Calculated properties

crystal & space group & case & theory & highest principal long-wave refractive index & energy of the single oscillator that stands for its dispersion [eV] \\
\hline
tetragonal Zr$_8$Hf$_7$GeO$_{32}$ & I$\bar{4}$2m, no. 121 & - & r²SCAN with the gap of HSE06, with independent particles & 2.13 & 10.3 \\
ZrSiO4 & I41/amd & gap: G0W0 & r²SCAN with the gap of G0W0 from r²SCAN, with independent particles & 1.88 & 12.3 \\